| compound | space group | method | remark | formation energy [eV per atom] |
|---|---|---|---|---|
| tetragonal NaSnHBr2 | No. 123 | GGA-PBE | - | -0.64 |
| NiAg2Cu4 | I4mm | r²SCAN | doubtful: it includes the strain energy of another functional's geometry | 0.07 |
| orthorhombic LiAgCl2 (lithium silver chloride) | No. 31 | GGA-PBE | - | -1.17 |
| orthorhombic InNa3Se2 (indium sodium selenide) | No. 47 | WC | - | -0.63 |
| HfZrSi2O8 | I-4 | SevenNet-0 (machine-learned potential) | - | -3.10 |
| GeSi5N8 | R-3m | PET-OMat-S (machine-learned potential) | - | -0.81 |
| hexagonal ordered Si0.5Ge0.5 | No. 194 | GGA-PBEsol | - | 0.28 |
| trigonal Ti6O (titanium oxide) | No. 162 | revTPSS | doubtful: it includes the strain energy of another functional's geometry | -0.84 |